DFT results

When In4Ga4N7As (Pm) is calculated with PET-OMAD-S (machine-learned potential), the Voigt–Reuss–Hill shear modulus is 53.67 GPa, the Young's modulus (Voigt–Reuss–Hill average) is 141.0 GPa, the νH is 0.314 and the hardness (Vickers, empirical estimate) is 8.104 GPa.
When the (100) face of InAlPAs (Pmn21) (10.2 Å thick layer) is calculated with r2SCAN, the specific surface energy is 0.78 J m⁻².
We ran PBEsol on a neutral O interstitial in BaSrZnAl (R3m) (vs. pure elements, 28 atoms/cell) and found that its defect formation enthalpy ΔHf is -4.85 eV.
We ran r2SCAN on neutral Mn on the La site in La2MnIr3Si4 (P-4m2) (periodic cell with 30 atoms) and found that its N(E) within ~0.4 eV of EF is 0.549 states/eV per atom, its degree of spin polarisation around EF is -0.33 %, its total magnetic moment per cell is 14.07 μ_B and its maximum site-projected spin moment is 4.255 μ_B.
When a (100) film of Au4Cu5Zn (about 13 Å thick (on the ordered crystal's own axes), with Ag for the outermost Au) is calculated with WC, the work function is 4.27 eV.
We ran r2SCAN on Sn substituting for Y in AlB2-type YSi2 (1/8 substitution) and found that its ΔE_sub is 4.05 eV.
When As substituting for Si in Mn5Si3-type Zr5Si3 (1/12 substitution) is calculated with PBEsol, the N(E) within ~0.4 eV of EF is 0.540 states/eV per atom.
We ran PET-OMat-S (machine-learned potential) on Mg2Ga4SnGeN8 (Amm2) and found that its Debye temperature from elastic constants is 569.6 K.
When a 2D sheet of MnPSe4 (C2/m) (2-layer stack) is calculated with rVV10, the N(E) within ~0.2 eV of EF is 0.244 states/eV per atom, the degree of spin polarisation around EF is -5.86 % and the maximum site-projected spin moment is 2.583 μ_B.
When CrRu2 (Pnma) is calculated with LDA, the calculated electronic band gap is 0.00 eV.
We ran LDA on a neutral Y monovacancy in Mg3Y2Cu (R-3m) (periodic cell with 24 atoms) and found that its N(E) within ~0.4 eV of EF is 0.918 states/eV per atom.
We ran r2SCAN on a neutral Ni vacancy (site 1 of 2) in PtNi6Ge (P-6m2) (24-atom cell, from the pure elements) and found that its defect formation enthalpy ΔHf is 1.04 eV.
We ran r²SCAN+rVV10 on Ge substituting for Al in CoAl2S4 (I41/amd) (1/8 substitution) (remark: not the ground state) and found that its ΔE_sub is 2.75 eV.
When a neutral Al monovacancy (site 1 of 3) in Ca2YAl9 (R-3m) (periodic cell with 48 atoms) is calculated with LDA, the N(E) within ~0.4 eV of EF is 0.432 states/eV per atom.
We ran HSE06 on Ti2PdN (P63/mmc) and found that its N(E) within ~0.2 eV of EF is 0.570 states/eV per atom.
We ran PET-OMAD-S (machine-learned potential) on HfAu5 (C2/m) and found that its lowest optical-branch frequency at the BZ center (negative for an imaginary mode) is 56.83 cm-1.
We ran HSE06 on Nb2O3 (R-3) and found that its calculated electronic band gap is 0.58 eV.
When the (11-20) face of GdTlSe2 (R-3m) (8.3 Å thick layer) is calculated with HSEsol, the EA is 2.81 eV.
We ran MACE-MPA-0 (machine-learned potential) on Ga3AlSb3As (Amm2) and found that its E_form is -0.19 eV per atom.
We ran HSE06 on the (111) face of RuIr3 (Pm-3m) (8.8 Å thick layer) and found that its work function is 5.45 eV.
When Nb2TiC3 (C2/m) is calculated with HSE06, the N(E) within ~0.4 eV of EF is 0.271 states/eV per atom.
When CoAg3Cu4 (R3m) is calculated with r2SCAN, the E_form is 0.18 eV per atom.
When MgPt7Sb2P2 (C2/m) is calculated with HSE06, the N(E) within ~0.4 eV of EF is 0.326 states/eV per atom.
When Hf substituting for Mo in D019 MoCo3 (1/6 substitution) is calculated with vdW-DF-C09, the N(E) within ~0.4 eV of EF is 1.001 states/eV per atom, the degree of spin polarisation around EF is -0.59 %, the total magnetic moment per cell is 0.633 μ_B and the maximum site-projected spin moment is 0.051 μ_B.